Calculated properties

We ran scalar-relativistic r2SCAN on a single gas-phase pair of neutral Si and Ca atoms (lowest electronic state found, relative to the separate atoms) (remark: not checked against measurements) and found that its interaction energy (0.15 Å apart) is 9936.7 eV, its interaction energy (0.2 Å apart) is 5700.7 eV, its interaction energy (0.25 Å apart) is 3597.3 eV, its interaction energy (0.3 Å apart) is 2463.3 eV, its interaction energy (0.35 Å apart) is 1754.5 eV and its interaction energy (0.4 Å apart) is 1239.0 eV. We ran scalar-relativistic MP2 on a single gas-phase pair of neutral B and Zn atoms (lowest electronic state found, relative to the separate atoms) (remark: not checked against measurements) and found that its interaction energy (0.8 Å apart) is 61.93 eV, its interaction energy (0.9 Å apart) is 39.19 eV, its interaction energy (1 Å apart) is 25.48 eV, its interaction energy (1.1 Å apart) is 16.67 eV, its interaction energy (1.2 Å apart) is 10.83 eV and its interaction energy (1.3 Å apart) is 6.914 eV. We ran scalar-relativistic ωB97M-V on an isolated pair of neutral Sb and I atoms (lowest electronic state found, relative to the separate atoms) (remark: not checked against measurements) and found that its interaction energy (0.35 Å apart) is 9770.0 eV, its interaction energy (0.4 Å apart) is 6854.3 eV, its interaction energy (0.45 Å apart) is 4957.1 eV, its interaction energy (0.5 Å apart) is 3668.3 eV, its interaction energy (0.6 Å apart) is 2069.0 eV and its interaction energy (0.7 Å apart) is 1225.8 eV. We ran scalar-relativistic PBE0 on a single gas-phase pair of neutral Si and Te atoms (lowest electronic state found, relative to the separate atoms) (remark: not checked against measurements) and found that its interaction energy (1.2 Å apart) is 55.49 eV, its interaction energy (1.3 Å apart) is 37.03 eV, its interaction energy (1.4 Å apart) is 23.85 eV, its interaction energy (1.5 Å apart) is 14.37 eV, its interaction energy (1.6 Å apart) is 7.641 eV and its interaction energy (1.8 Å apart) is -0.206 eV. We ran scalar-relativistic PBE0 on a single gas-phase pair of neutral Cd and Pt atoms (lowest electronic state found, relative to the separate atoms) (remark: not checked against measurements; lacks spin-orbit coupling, which matters here) and found that its interaction energy (1.1 Å apart) is 189.1 eV, its interaction energy (1.2 Å apart) is 122.6 eV, its interaction energy (1.3 Å apart) is 79.53 eV, its interaction energy (1.4 Å apart) is 51.49 eV, its interaction energy (1.5 Å apart) is 33.05 eV and its interaction energy (1.6 Å apart) is 20.80 eV. When a single gas-phase pair of neutral Si and Pt atoms (lowest electronic state found, relative to the separate atoms) is calculated with scalar-relativistic CCSD(T) (remark: not checked against measurements; lacks spin-orbit coupling, which matters here), the interaction energy (1.5 Å apart) is 5.849 eV, the interaction energy (1.6 Å apart) is 0.919 eV, the interaction energy (1.8 Å apart) is -3.991 eV and the interaction energy (2 Å apart) is -5.413 eV. We ran scalar-relativistic ωB97M-V on a single gas-phase pair of neutral Y and Ta atoms (lowest electronic state found, relative to the separate atoms) (remark: not checked against measurements; lacks spin-orbit coupling, which matters here) and found that its interaction energy (1.8 Å apart) is 4.039 eV, its interaction energy (2 Å apart) is 0.413 eV and its interaction energy (2.2 Å apart) is -0.676 eV. We ran scalar-relativistic r2SCAN on a single gas-phase pair of neutral B and P atoms (lowest electronic state found, relative to the separate atoms) (remark: not checked against measurements) and found that its interaction energy (0.7 Å apart) is 82.11 eV, its interaction energy (0.8 Å apart) is 53.49 eV, its interaction energy (0.9 Å apart) is 34.71 eV, its interaction energy (1 Å apart) is 21.33 eV, its interaction energy (1.1 Å apart) is 11.81 eV and its interaction energy (1.2 Å apart) is 5.389 eV. When a single gas-phase pair of neutral S and Y atoms (lowest electronic state found, relative to the separate atoms) is calculated with scalar-relativistic CCSD(T) (remark: not checked against measurements), the interaction energy (0.5 Å apart) is 1206.4 eV, the interaction energy (0.6 Å apart) is 686.2 eV, the interaction energy (0.7 Å apart) is 427.5 eV, the interaction energy (0.8 Å apart) is 280.3 eV, the interaction energy (0.9 Å apart) is 185.7 eV and the interaction energy (1 Å apart) is 121.8 eV. We ran scalar-relativistic PBE0 on a single gas-phase pair of neutral C and Se atoms (lowest electronic state found, relative to the separate atoms) (remark: not checked against measurements) and found that its interaction energy (0.9 Å apart) is 56.46 eV, its interaction energy (1 Å apart) is 31.61 eV, its interaction energy (1.1 Å apart) is 15.69 eV, its interaction energy (1.2 Å apart) is 5.800 eV, its interaction energy (1.3 Å apart) is -0.123 eV and its interaction energy (1.4 Å apart) is -3.491 eV. When a single gas-phase pair of neutral Hf and Au atoms (lowest electronic state found, relative to the separate atoms) is calculated with scalar-relativistic ωB97M-V (remark: not checked against measurements), the interaction energy (1 Å apart) is 298.3 eV. We ran scalar-relativistic ωB97M-V on a single gas-phase pair of neutral O and Pd atoms (lowest electronic state found, relative to the separate atoms) (remark: not checked against measurements) and found that its interaction energy (0.5 Å apart) is 740.9 eV, its interaction energy (0.6 Å apart) is 399.4 eV, its interaction energy (0.7 Å apart) is 220.0 eV, its interaction energy (0.8 Å apart) is 125.8 eV, its interaction energy (0.9 Å apart) is 73.87 eV and its interaction energy (1 Å apart) is 43.49 eV. When a single gas-phase pair of neutral Ar and Te atoms (lowest electronic state found, relative to the separate atoms) is calculated with scalar-relativistic CCSD(T) (remark: not checked against measurements), the interaction energy (0.9 Å apart) is 249.5 eV, the interaction energy (1 Å apart) is 170.2 eV, the interaction energy (1.1 Å apart) is 117.6 eV, the interaction energy (1.2 Å apart) is 80.99 eV, the interaction energy (1.3 Å apart) is 55.30 eV and the interaction energy (1.4 Å apart) is 37.51 eV. When a free pair of neutral boron atoms (lowest electronic state found, relative to the separate atoms) is calculated with scalar-relativistic ωB97M-V (remark: not checked against measurements), the interaction energy (1.2 Å apart) is 0.010 eV and the interaction energy (1.3 Å apart) is -1.695 eV. When a single gas-phase pair of neutral O and In atoms (lowest electronic state found, relative to the separate atoms) is calculated with scalar-relativistic LDA (remark: not checked against measurements), the interaction energy (1.8 Å apart) is -4.870 eV. We ran scalar-relativistic Hartree-Fock on an isolated pair of neutral F and Ni atoms (lowest electronic state found, relative to the separate atoms) (remark: not checked against measurements) and found that its interaction energy (0.9 Å apart) is 55.66 eV, its interaction energy (1 Å apart) is 33.36 eV, its interaction energy (1.1 Å apart) is 19.25 eV, its interaction energy (1.2 Å apart) is 10.19 eV, its interaction energy (1.3 Å apart) is 4.520 eV and its interaction energy (1.4 Å apart) is 1.024 eV. When an isolated pair of neutral Y and Ir atoms (lowest electronic state found, relative to the separate atoms) is calculated with scalar-relativistic Hartree-Fock (remark: not checked against measurements), the interaction energy (0.35 Å apart) is 10147.2 eV, the interaction energy (0.4 Å apart) is 6983.5 eV, the interaction energy (0.45 Å apart) is 4904.0 eV, the interaction energy (0.5 Å apart) is 3467.2 eV, the interaction energy (0.6 Å apart) is 1848.2 eV and the interaction energy (0.7 Å apart) is 1066.7 eV. We ran scalar-relativistic PBE0 on a single gas-phase pair of neutral Sn and Sb atoms (lowest electronic state found, relative to the separate atoms) (remark: not checked against measurements) and found that its interaction energy (0.35 Å apart) is 9390.6 eV, its interaction energy (0.4 Å apart) is 6550.1 eV, its interaction energy (0.45 Å apart) is 4763.3 eV, its interaction energy (0.5 Å apart) is 3540.7 eV, its interaction energy (0.6 Å apart) is 2009.9 eV and its interaction energy (0.7 Å apart) is 1172.3 eV. When a single gas-phase pair of neutral Sc and Pd atoms (lowest electronic state found, relative to the separate atoms) is calculated with scalar-relativistic LDA (remark: not checked against measurements), the interaction energy (0.6 Å apart) is 945.8 eV, the interaction energy (0.7 Å apart) is 533.8 eV, the interaction energy (0.8 Å apart) is 305.0 eV, the interaction energy (0.9 Å apart) is 180.0 eV, the interaction energy (1 Å apart) is 108.8 eV and the interaction energy (1.1 Å apart) is 65.95 eV. We ran scalar-relativistic LDA on an isolated pair of neutral Ar and Hg atoms (lowest electronic state found, relative to the separate atoms) (remark: not checked against measurements) and found that its interaction energy (0.3 Å apart) is 8323.7 eV, its interaction energy (0.35 Å apart) is 5607.1 eV, its interaction energy (0.4 Å apart) is 3887.9 eV, its interaction energy (0.45 Å apart) is 2757.9 eV, its interaction energy (0.5 Å apart) is 2006.1 eV and its interaction energy (0.6 Å apart) is 1134.4 eV. We ran scalar-relativistic ωB97M-V on a single gas-phase pair of neutral Mg and Ca atoms (lowest electronic state found, relative to the separate atoms) (remark: not checked against measurements) and found that its interaction energy (0.125 Å apart) is 11917.3 eV, its interaction energy (0.15 Å apart) is 8691.9 eV, its interaction energy (0.2 Å apart) is 5012.6 eV, its interaction energy (0.25 Å apart) is 3143.9 eV, its interaction energy (0.3 Å apart) is 2123.9 eV and its interaction energy (0.35 Å apart) is 1526.7 eV. We ran scalar-relativistic Hartree-Fock on a single gas-phase pair of neutral Ar and Ta atoms (lowest electronic state found, relative to the separate atoms) (remark: not checked against measurements; lacks spin-orbit coupling, which matters here) and found that its interaction energy (2.8 Å apart) is 0.492 eV, its interaction energy (3 Å apart) is 0.384 eV, its interaction energy (3.25 Å apart) is 0.246 eV and its interaction energy (3.5 Å apart) is 0.154 eV. When a single gas-phase pair of neutral Mo and Bi atoms (lowest electronic state found, relative to the separate atoms) is calculated with scalar-relativistic r2SCAN (remark: not checked against measurements; lacks spin-orbit coupling, which matters here), the interaction energy (1.2 Å apart) is 134.4 eV, the interaction energy (1.3 Å apart) is 91.04 eV, the interaction energy (1.4 Å apart) is 62.13 eV, the interaction energy (1.5 Å apart) is 42.04 eV, the interaction energy (1.6 Å apart) is 28.12 eV and the interaction energy (1.8 Å apart) is 11.22 eV. When a single gas-phase pair of neutral N and Tc atoms (lowest electronic state found, relative to the separate atoms) is calculated with scalar-relativistic ωB97M-V (remark: not checked against measurements), the interaction energy (0.45 Å apart) is 832.7 eV, the interaction energy (0.5 Å apart) is 617.9 eV, the interaction energy (0.6 Å apart) is 349.5 eV, the interaction energy (0.7 Å apart) is 194.8 eV, the interaction energy (0.8 Å apart) is 105.7 eV and the interaction energy (0.9 Å apart) is 56.23 eV.